Task: estimate the r2SCAN0 result for monoclinic CdAl4P4S (space group #8).
Answer: median energy of the optical transitions 6.719 eV

Q: What does r²SCAN give for the (11-20) surface of Hg2Zn3SeTe4 (space group R3m) (4.4 Å film)?
A: The ionization energy is 5.54 eV.

Q: What does rVV10 give for a neutral Pt vacancy (site 2 of 2) in Ti2Pt2S3Se5 (space group Pm) (24-atom cell)?
A: The density of states within about 0.4 eV of the Fermi level is 0.420 states/eV per atom.

Q: What does r²SCAN give for the (110) facet of cubic BaZn intermetallic (space group #221) (t_film = 11.3 Å)?
A: The work function is 2.48 eV.

Task: estimate the PBEsol result for the (100) facet of tetragonal MnPd8 intermetallic (space group #139) (t_film = 8.2 Å).
Answer: net moment 0.63 μB/atom

Q: What does mBEEF give for a neutral barium vacancy (VBa) in rhombohedral Ba2PdSe (barium palladium selenide) (space group #166) (28-site supercell, all Δμ = 0 relative to the elemental phases) (remark: doubtful: it includes the strain energy of another functional's geometry)?
A: The defect formation energy is 4.93 eV.

Task: estimate the PBEsol result for CeN (space group Fm-3m).
Answer: density of states within about 0.2 eV of the Fermi level 1.214 states/eV per atom and mean Fermi velocity 2.364 10⁵ m/s

Task: estimate the HISS result for the (11-20) surface of GaAl3N2P2 (space group P3m1) (3.5 Å film).
Answer: electron affinity 2.77 eV

Task: estimate the r2SCAN-L result for a cadmium-on-antimony substitution (CdSb) in tetragonal Ca4InSb (calcium indium antimonide) (space group #123) (1 of 4 replaced).
Answer: substitution energy 3.02 eV

Q: What does r²SCAN give for the (11-20) facet of hexagonal Nb4InC2Se (space group #187) (t_film = 6.5 Å)?
A: The work function is 3.88 eV.

Task: estimate the r2SCAN+D3(BJ)-ATM result for a tin-on-titanium substitution (Sn_{Ti}) (site 1 of 2) in tetragonal HfTi2VN4 (hafnium titanium vanadium nitride) (space group #99) (1 of 8 replaced) (remark: doubtful: the cells may be in different spin or electronic states, so their differences needn't come from the stated change).
Answer: substitution energy 5.55 eV

Task: estimate the HISS result for the (0001) facet of rhombohedral IrPt3Ni3 intermetallic (space group #148) (t_film = 8.6 Å).
Answer: calculated band gap 0.00 eV